First-principles data

We ran PBEsol on anatase TiO2:Sb,N (1 Sb replacing Ti, 1 N replacing O, 8-formula-unit cell) (lowest-energy ordering found, mechanically free, monoclinic Cm, ideal anatase axes chosen so that a ≤ b) (remark: not checked against measurements; includes local shifts around the defects) and found that its average Ti polar off-centering along a is 0.000 angstrom, its average polar displacement of Ti along b is 0.001 angstrom, its mean Ti polar displacement along the c axis is 0.017 angstrom and its ionic polarisation (point-charge model, formal valences) is 3.0 μC/cm².
When (La, Al) co-substituted perovskite SrTiO3 (1 La on Sr sites and 1 Al on Ti sites per 4 formula units) (most stable configuration found, fully relaxed, P2 symmetry, pseudocubic a ≤ b ≤ c) is calculated with LDA (remark: not checked against measurements; functionals disagree on whether it's polar; omits the quantum motion that keeps real SrTiO3 non-polar; includes local shifts around the defects), the average Ti polar off-centering along a is 0.000 angstrom, the average polar displacement of Ti along b is 0.000 angstrom, the mean Ti polar displacement along the c axis is 0.004 angstrom and the ionic polarisation (point-charge model, formal valences) is 0.6 μC/cm².
When (B + Ta)-doped rutile TiO2 (8-f.u. cell, Ti sites substituted with 1 B and 1 Ta) (energetically most favorable arrangement found, stress-free (P1), referred to the ideal rutile cell with a ≤ b) is calculated with PBEsol (remark: not checked against measurements; undoped rutile TiO2 comes out much too soft; includes local shifts around the defects), the average Ti polar off-centering along a is 0.004 angstrom, the average polar displacement of Ti along b is 0.006 angstrom and the mean Ti polar displacement along the c axis is 0.054 angstrom.
When Be-substituted rutile TiO2 (16-f.u. supercell, 1 Be_Ti, 1 oxygen vacancy) (energetically most favorable arrangement found, stress-free (P1), referred to the ideal rutile cell with a ≤ b) is calculated with r2SCAN+rVV10 (remark: not checked against measurements; the rutile cell is partly reconstructed; the rutile cell can't hold a distortion that may lower it; undoped rutile TiO2 comes out much too soft; includes local shifts around the defects), the average Ti polar off-centering along a is 0.003 angstrom, the average polar displacement of Ti along b is 0.006 angstrom and the mean Ti polar displacement along the c axis is 0.040 angstrom.
We ran LDA on a (101) superlattice of rutile TiO2 and ZrO2 (1 and 1 cation planes in turn, stress-free, space group Pc, the ideal rutile cell's axes) (remark: not checked against measurements; undoped rutile TiO2 comes out much too soft) and found that its average Ti polar off-centering along a is 0.112 angstrom, its average polar displacement of Ti along b is 0.000 angstrom and its mean Ti polar displacement along the c axis is 0.061 angstrom.
When (Ga, F) co-substituted perovskite SrTiO3 (1 Ga on Ti sites and 1 F on O sites per 4 formula units) (unstressed, most stable arrangement identified, Pm space group, pseudo-cubic notation with a ≤ b ≤ c) is calculated with LDA (remark: not checked against measurements; omits the quantum motion that keeps real SrTiO3 non-polar; includes local shifts around the defects), the average Ti polar off-centering along a is 0.011 angstrom, the average polar displacement of Ti along b is 0.000 angstrom and the mean Ti polar displacement along the c axis is 0.082 angstrom.
We ran r2SCAN+rVV10 on perovskite SrTiO3 with 2 Ga for Ti and 1 O vacancy in 8 formula units (lowest arrangement found, stress-free, space group Pmm2, pseudocubic axes a ≤ b ≤ c) (remark: not checked against measurements; its symmetry isn't settled; omits the quantum motion that keeps real SrTiO3 non-polar; includes local shifts around the defects) and found that its average Ti polar off-centering along a is 0.010 angstrom, its average polar displacement of Ti along b is 0.000 angstrom and its mean Ti polar displacement along the c axis is 0.000 angstrom.
When (Mg + W)-doped rutile TiO2 (8-f.u. cell, Ti sites substituted with 1 Mg and 1 W) (energetically most favorable arrangement found, stress-free (P1), referred to the ideal rutile cell with a ≤ b) is calculated with LDA (remark: not checked against measurements; undoped rutile TiO2 comes out much too soft; includes local shifts around the defects), the average Ti polar off-centering along a is 0.009 angstrom, the average polar displacement of Ti along b is 0.007 angstrom and the mean Ti polar displacement along the c axis is 0.063 angstrom.
When (La, Al) co-substituted perovskite SrTiO3 (4 La on Sr sites and 4 Al on Ti sites per 8 formula units) (one SQS realization, cell and ions fully relaxed at 0 GPa, Cc, axes apc ≤ bpc ≤ cpc) is calculated with LDA (remark: not checked against measurements; omits the quantum motion that keeps real SrTiO3 non-polar; includes local shifts around the defects), the average Ti polar off-centering along a is 0.008 angstrom, the average polar displacement of Ti along b is 0.016 angstrom, the mean Ti polar displacement along the c axis is 0.016 angstrom and the ionic polarisation (point-charge model, formal valences) is 1.4 μC/cm².
When perovskite-structured BaTiO3 ((001) film, -3% epitaxial strain, P4mm structure, pseudocubic cell with a ≤ b) is calculated with PBEsol (remark: not checked against measurements), the average Ti polar off-centering along a is 0.000 angstrom, the average polar displacement of Ti along b is 0.000 angstrom and the mean Ti polar displacement along the c axis is 0.232 angstrom.
We ran PBEsol on rutile TiO2 with 1 Mg for Ti and 1 O vacancy in 8 formula units (lowest arrangement found, stress-free, space group Cm, the ideal rutile cell's axes a ≤ b) (remark: not checked against measurements; undoped rutile TiO2 comes out much too soft; includes local shifts around the defects) and found that its average Ti polar off-centering along a is 0.001 angstrom, its average polar displacement of Ti along b is 0.001 angstrom and its mean Ti polar displacement along the c axis is 0.099 angstrom.
We ran PBEsol on anatase TiO2 with 2 Al for Ti and 1 Mo for Ti in 8 formula units (lowest arrangement found, stress-free, space group Cm, the ideal anatase cell's axes a ≤ b) (remark: not checked against measurements; includes local shifts around the defects) and found that its average Ti polar off-centering along a is 0.000 angstrom, its average polar displacement of Ti along b is 0.015 angstrom, its mean Ti polar displacement along the c axis is 0.032 angstrom and its ionic polarisation (point-charge model, formal valences) is 1.9 μC/cm².